DFT-PBEsol gives hexagonal CsLuS$_2$ in P6$_3$/mmc, hexagonal (biaxially strained by +3% in the (0001) plane) an energy difference ΔE with respect to the unstrained lattice of 13.38 meV atom⁻¹ and an avg. in-plane stress (+ = tension) of 2.664 GPa. DFT (LDA) gives monoclinic WTi$_3$O$_8$ in C2/m, monoclinic (biaxially strained by +2.25% in the (010) plane) (remark: doubtful) an energy difference ΔE with respect to the unstrained lattice of 13.22 meV atom⁻¹ and an avg. in-plane stress (+ = tension) of 8.912 GPa. optB88-vdW predicts that CuInSe2 in P-4m2 (+2% uniaxial strain along [001]) has an energy difference ΔE with respect to the unstrained lattice of 1.007 meV atom⁻¹ and a uniaxial stress (tension positive) of 0.622 GPa. EAM (force field) gives monoclinic Pt$_2$AuAg in P2/m, monoclinic (under +1.8% shear between [010] and [001]) an energy difference ΔE with respect to the unstrained lattice of 0.829 meV atom⁻¹ and a shear stress τ of 0.947 GPa. PBE+D3(BJ) predicts that rhombohedral InSbSeTe$_2$ in R3m, rhombohedral (+0.75% uniaxial deformation along [1$\bar{1}$00]) has an energy difference ΔE with respect to the unstrained lattice of 0.278 meV atom⁻¹ and a uniaxial stress (tension positive) of 0.410 GPa. DFT-PBE gives Si clathrate VIII (+2.4% uniaxial deformation along [001]) an energy difference ΔE with respect to the unstrained lattice of 4.968 meV atom⁻¹ and a uniaxial stress (tension positive) of 3.029 GPa. PET-OMat-S (machine-learned potential) gives CsCl-type CuZr (biaxially strained by -1% in the (111) plane) an energy difference ΔE with respect to the unstrained lattice of 1.997 meV atom⁻¹ and an avg. in-plane stress (+ = tension) of -1.811 GPa. MACE-MPA-0 (machine-learned potential) gives RuCo11 in Pmm2 (-2% biaxial strain in the (001) plane) an energy difference ΔE with respect to the unstrained lattice of 11.50 meV atom⁻¹ and an avg. in-plane stress (+ = tension) of -8.666 GPa.